Calculated properties

At the rev-vdW-DF2 level, an ordered monolayer of the thiol C6H5F9S (R-SH → RS* + ½ H2, R = 1H,1H,2H,2H-perfluorohexyl) on adsorbate-free Co(0001) surface (3.17 molecules per nm², 1 per cell) (remark: not checked against measurements; uncertain by about 0.2 μB) shows a spin moment of the ferromagnetic slab after coating minus that before of -0.7 μB per molecule.
According to optB88-vdW on rev-vdW-DF2 geometries, an ordered monolayer of the thiol C11H24OS (R-SH → RS* + ½ H2, R = 11-hydroxyundecyl) on adsorbate-free Ni(111) surface (4.81 molecules per nm², 1 per cell) (remark: not checked against measurements; uncertain by about 0.2 μB) has a spin moment of the ferromagnetic slab after coating minus that before of -0.5 μB per molecule.